OH adsorbed on Si-terminated ZrSi2(021) (axes c < a < b) was studied in RPBE//rev-vdW-DF2 (remark: the same calculation in rev-vdW-DF2 missed its lab check), where its formation energy referenced to gas-phase H2O and H2 equals -1.03 eV.
Within rev-vdW-DF2, CHOH adsorbed on the Al/Rh termination of RhAl(110) (remark: this method missed its lab check) is found to have a ΔEf (vs. CH4(g), H2O(g), H2(g)) of 1.62 eV.
Within rev-vdW-DF2, Al(Me-amd)(CH3) adsorbed on Al-terminated θ-CuAl2(001) precovered with 8.2 N per nm² (1.46 nm² cell, Me-amd: N,N'-dimethylacetamidinate) (remark: this method missed its lab check on clean surfaces; the surface itself rearranges; the search may have missed a lower arrangement of the layer; may include a further rebuilding of the surface) is found to have a formation energy ΔEf with respect to solid aluminum and gaseous CH4, NH3 and H2 of 1.69 eV.
CH3C(C)CHC(C)CH3 adsorbed on O-precovered Ru(0001) with 9.8 O atoms per nm² (supercell area of 1.02 nm²) was studied in r2SCAN+rVV10//rev-vdW-DF2 (remark: the same calculation in rev-vdW-DF2 missed its lab check on clean surfaces), where its formation energy referenced to gas-phase CH4 and H2 equals 6.73 eV and its ΔΔE_ads vs. clean surface (positive = weaker binding) equals 1.49 eV.
Within r2SCAN+rVV10//rev-vdW-DF2, Ir(cyclo[CCH2CH2CHCHCH2CH2CH])Cp adsorbed on Ir(211) (remark: the same calculation in rev-vdW-DF2 missed its lab check) is found to have a formation energy with Ir(s), CH4(g) and H2(g) as reference states of 10.78 eV.
CH3CCH2 adsorbed on Cu(111) was studied in rev-vdW-DF2 (remark: this method missed its lab check), where its formation energy referenced to gas-phase CH4 and H2 equals 3.41 eV.
Within HSE, N on O's site in amorphous InGaZnO4 (at an O site originally bonded to Ga at 1.86 Å, Zn at 1.97 Å, In at 2.21 Å, Fermi level at the conduction band minimum, against ½N2 and ½O2) (remark: a learned potential made the glass; not checked against measurements, and a related check on crystals missed; one site in one model) is found to have a formation energy in charge state +1 of 5.21 eV and a formation energy in charge state -1 of 3.80 eV.
Within r2SCAN+rVV10//rev-vdW-DF2, c-CH(SiH2)CHCHCHCH adsorbed on the Si-terminated h-MoSi2(10-11) surface (remark: the same calculation in rev-vdW-DF2 missed its lab check) is found to have a ΔEf (vs. SiH4(g), CH4(g), H2(g)) of 4.81 eV.
Within HSE06 (relaxed in HSE06), interstitial fluorine in amorphous indium zinc oxide (In:Zn = 1:2) (fluoride site in the -1 state, F bound to 3 Zn (1.97, 2.05, 2.40 Å), EF at the CB edge, vs. ½F2) (remark: a learned potential made the glass; not checked against measurements; one site in one model) is found to have a formation energy in charge state -1 of -2.84 eV.
interstitial N2 in a-InGaZnO with In:Ga:Zn = 1:4:1 (site next to a void, relaxing at q = 0 to an N2 molecule with no N–metal bonds, Fermi level at the CBM, referenced to gas-phase N2) was studied in HISS (remark: a learned potential made the glass; not checked against measurements; without dispersion; one site in one model), where its formation energy in charge state 0 equals 1.39 eV.
Within HSE06 (relaxed in HSE06), interstitial N2 in a-InGaZnO with In:Ga:Zn = 2:1:2 (site next to a void, relaxing at q = 0 to an N2 molecule with no N–metal bonds, Fermi level at the CBM, referenced to gas-phase N2) (remark: a learned potential made the glass; not checked against measurements; without dispersion; one site in one model) is found to have a formation energy in charge state 0 of 0.45 eV.
Co(CH2CHCH)/Co(0001) was studied in RPBE//rev-vdW-DF2 (remark: the same calculation in rev-vdW-DF2 missed its lab check), where its formation energy with Co(s), CH4(g) and H2(g) as reference states equals 4.85 eV.